At the harmonic transition-state theory on rev-vdW-DF2 level, AlCl3* → AlCl2* + Cl* on Al/Sc-terminated Al3Sc(111) with 4.3 preadsorbed N(CH3)2 per nm² (surface cell area 1.16 nm²) (remark: this method missed its lab check on clean surfaces' barriers; the layer rearranges into a higher form than its reference, and a lower one may exist; the saddle has no imaginary mode on a rigid slab; the surface itself rearranges; may be too fast, as any rise to the separated fragments isn't counted) shows a decadic logarithm of the forward rate coefficient in s⁻¹ at 200 °C of 8.4, a decadic logarithm of the forward rate coefficient in s⁻¹ at 300 °C of 9.0 and a decadic logarithm of the forward rate coefficient in s⁻¹ at 400 °C of 9.4.

At the GGA-PBEsol level, Sr-doped antipolar orthorhombic Pbca Hf0.5Zr0.5O2 with 6.25% Sr on the cation sites and 3.12% charge-compensating O vacancies on the O sites (epitaxial constraint: polar phase (001), biaxial strain 0%, orientation of lowest energy for this phase, 1 SQS, Hf15Zr15Sr2O62) (remark: not checked against measurements) shows a smallest pseudocubic lattice constant of 5.040 Å, an intermediate axis length of the pseudocubic unit cell of 5.097 Å and a longest edge of the pseudocubic cell of 5.266 Å.